Relaxed structures from a DFT study of N on O's site next to a vacancy of Al in Al2O3 (C2/m); on the Al site with 4 O at a mean 1.77 Å and the O site with 3 Al at a mean 1.83 Å

They can include metastable forms, forms that only their symmetry keeps from distorting, and reference structures, such as a clean host or a free molecule. Many lattices were held, and may come from another functional. Learned potentials proposed many of the starting structures, and made any amorphous part.

A supercell with the defect (75 Al, 1 N and 113 O atoms, charge -3, net moment 1 μB), relaxed in HSE06:
189
Lattice="1.3533 11.64 -5.4554 -10.4556 5.82 -5.4297 3.1978 7.275 10.8979" pbc="T T T"
Al -9.081 17.457 -10.822
Al -8.431 14.652 -9.286
O -8.058 11.613 -7.562
O -8.006 14.531 -7.572
N -7.429 17.458 -7.325
Al -5.402 16.075 -7.076
Al -5.199 13.114 -7.047
O -4.252 11.658 -6.764
O -4.346 14.616 -6.78
Al -2.487 14.574 -6.453
Al -8.358 10.146 -6.439
Al -8.334 13.075 -6.433
Al -8.27 15.987 -6.42
O -6.502 10.184 -5.815
O -6.509 13.063 -5.804
O -0.576 11.64 -5.667
O -6.489 15.927 -5.646
O -6.484 19 -5.635
O -8.48 8.718 -5.082
O -2.601 10.178 -5.067
O -8.504 11.615 -5.069
O -2.615 13.111 -5.095
O -8.496 14.509 -5.055
O -2.614 16.011 -5.074
Al -6.647 8.745 -4.456
Al -6.743 5.822 -4.434
Al -0.799 10.201 -4.41
Al -6.665 11.64 -4.441
Al -0.808 13.071 -4.417
Al -6.661 14.55 -4.383
Al -6.68 17.479 -4.355
Al -6.656 20.405 -4.381
O 1.039 10.214 -4.257
O 1.031 13.045 -4.258
O -4.811 8.745 -4.133
O -4.827 11.636 -4.133
O -4.822 14.555 -4.093
O -4.829 17.49 -4.069
Al -3.899 13.094 -3.855
Al -3.917 7.274 -3.825
Al -3.887 10.194 -3.817
Al -3.9 16.02 -3.814
O -6.939 4.331 -3.364
O -6.946 7.311 -3.368
O -1.067 8.724 -3.297
O -6.963 10.191 -3.309
O -6.944 13.087 -3.28
O -1.071 14.54 -3.313
O -1.151 11.629 -3.249
O -6.985 16.011 -3.231
O -6.98 18.95 -3.23
O -3.465 13.091 -2.185
O -3.524 4.387 -2.125
O -3.514 7.267 -2.118
O -3.532 10.171 -2.107
O -3.501 16.012 -2.107
O -3.508 18.941 -2.112
Al -0.663 5.759 -1.6
Al -6.769 7.201 -1.623
Al -0.643 8.712 -1.597
Al -6.569 10.158 -1.594
Al -0.61 11.613 -1.602
Al -6.527 13.09 -1.555
Al -0.629 14.525 -1.616
Al -0.665 17.442 -1.622
Al -6.578 21.989 -1.596
Al -6.553 16.026 -1.545
Al -6.55 18.99 -1.546
O 0.347 10.162 -1.354
O 0.338 13.069 -1.358
O 0.246 4.273 -1.333
O -5.708 5.821 -1.303
O 0.271 7.237 -1.317
O -5.712 8.658 -1.319
O -5.635 11.61 -1.289
O -5.63 14.568 -1.273
O 0.284 15.996 -1.341
O -5.641 17.504 -1.273
O -5.648 20.481 -1.3
Al -3.865 5.822 -0.988
Al -3.858 8.723 -0.988
Al -3.774 11.685 -0.962
Al 2.178 13.096 -0.975
Al -3.772 14.493 -0.957
Al -3.798 17.461 -0.975
Al -3.805 20.411 -0.988
O -1.993 2.91 -0.383
O -1.968 5.803 -0.365
O -1.956 8.706 -0.373
O -7.883 10.198 -0.355
O -1.897 11.56 -0.379
O -7.902 13.102 -0.438
O -1.9 14.602 -0.382
O -1.955 17.474 -0.37
O -3.824 13.086 0.233
O -3.966 7.272 0.382
O -3.949 10.178 0.379
O 1.964 11.642 0.436
O 1.942 14.565 0.368
O -3.937 16.005 0.387
O -3.951 18.922 0.384
O -3.924 21.832 0.37
Al -2.104 4.33 0.975
Al -2.119 7.253 0.981
Al -2.112 10.175 0.971
Al -8.061 11.643 0.969
Al -2.192 13.089 1.002
Al -2.102 16 0.988
Al -2.107 18.914 1
O -0.257 4.285 1.319
O -0.271 7.233 1.312
O -0.264 10.159 1.305
O -0.291 13.093 1.306
O -0.256 16.02 1.325
O -0.255 18.915 1.316
O -6.16 8.823 1.384
O -6.297 11.673 1.435
O -6.302 14.548 1.433
O -6.166 17.417 1.351
O -6.151 20.402 1.352
Al 0.673 2.773 1.595
Al 0.65 5.757 1.595
Al -5.267 7.335 1.63
Al 0.654 8.699 1.596
Al -5.231 10.328 1.63
Al 0.631 11.636 1.62
Al 0.647 14.543 1.61
Al -5.239 15.898 1.622
Al 0.684 17.464 1.619
Al -5.255 18.905 1.627
O -2.411 5.795 2.125
O -2.407 8.709 2.121
O -2.386 11.614 2.127
O -2.382 14.565 2.132
O 3.409 16.033 2.144
O -2.395 17.466 2.135
O -2.401 20.358 2.137
Al -6.499 13.108 2.573
O 1.093 2.896 3.308
O 1.045 5.8 3.295
O 1.035 8.735 3.3
O -4.79 10.208 3.333
O 1.037 11.645 3.328
O -4.856 13.1 3.309
O 1.038 14.546 3.325
O -4.804 15.995 3.324
O 1.075 17.47 3.327
O 1.049 20.389 3.32
Al -2.025 8.724 3.83
Al -2.002 11.644 3.825
Al -1.99 14.56 3.829
Al -1.995 17.483 3.846
O -1.094 7.266 4.114
O -1.09 10.178 4.123
O -6.916 11.791 4.128
O -1.075 13.097 4.129
O -6.921 14.409 4.125
O -1.069 16.02 4.132
Al 0.761 4.351 4.441
Al 0.757 7.266 4.416
Al 0.744 10.187 4.447
Al -5.041 14.535 4.449
Al -5.041 11.666 4.453
Al 0.759 13.1 4.475
Al 0.767 16.014 4.463
Al 0.855 18.928 4.455
O -3.306 8.726 5.09
O 2.568 10.203 5.085
O -3.273 11.64 5.076
O 2.596 13.111 5.105
O -3.272 14.558 5.07
O 2.577 16.009 5.073
O -5.323 13.098 5.732
O 0.581 5.828 5.788
O 0.581 8.737 5.788
O 0.593 11.655 5.828
O 0.602 14.549 5.839
Al 2.388 8.743 6.406
Al -3.45 10.172 6.449
Al 2.458 14.563 6.45
Al 2.436 11.625 6.479
O -1.609 10.173 6.761
O -1.649 13.101 6.765
Al -0.676 8.73 7.068
Al -0.722 11.651 7.067
O 2.192 7.284 7.482
O 2.052 10.183 7.594
O 2.155 13.094 7.589
Al 2.513 10.034 9.287
